Formula & Symmetry & Case & Theory & Remark & Result \\
\hline
Ti$_2$RuO$_6$ & P4$_2$/mnm & - & r2SCAN+U & not an altermagnet & current spin polarization P (maximized over direction) 0.00 %; maximal altermagnetic spin-splitting energy 0.00 eV; average AM spin splitting 0.000 eV \\
YFeC$_2$ & Amm2 & - & r²SCAN & - & ΔH$_f$ -0.28 eV atom⁻¹ \\
NbFeNiAs & P4$_2$/mmc & - & r2SCAN+rVV10 & - & net spin moment 0.00 μB/atom \\
Zr$_3$V$_2$CrAs$_3$ & I4/mmm & - & PBEsol & - & net spin moment 0.00 μB/atom \\
Pt$_2$O$_2$(SeO$_3$) & Ibam & - & r2SCAN+rVV10 & - & net spin moment 0.00 μB/atom \\
ZnSbCl$_7$ & R3m & - & r2SCAN+rVV10 & - & net spin moment 0.00 μB/atom \\
Ge3MoO9 & P1 & - & r²SCAN & - & ΔH$_f$ -1.76 eV atom⁻¹ \\
BaSrCa$_2$Si$_2$ & Pmc2$_1$ & - & r²SCAN & - & calculated minimum direct band gap 0.50 eV \\
NaFe$_{21}$O$_{32}$ & C2 & - & r2SCAN+U & - & crystal density 4.80 g cm⁻³; E$_{compound}$ − E$_{competing}$ phases 23 meV/atom \\
Ni$_8$Pt & I4/mmm & double counting: fixed, bands: pbesol, kelvin: 600 & PBEsol+DMFT at 600 K with a fixed double counting, paramagnetic & - & calculated paramagnetic-phase band gap from dynamical mean-field theory 0.0 eV; DMFT mass renormalization 1.97; γ$_{DMFT}$ per f.u. 147.2 mJ/(mol K²); largest long-time local moment (z component, paramagnetic DMFT) 0.32 μ_B; maximum instantaneous local moment along a single axis (DMFT) 1.05 μ_B \\
V2SiO4 & Imma & - & r²SCAN & - & shear elastic modulus 88 GPa; modulus of elasticity in tension 229 GPa \\
CoPtGa$_2$O$_6$ & R3 & - & r2SCAN+U & - & ΔH$_f$ -1.52 eV atom⁻¹ \\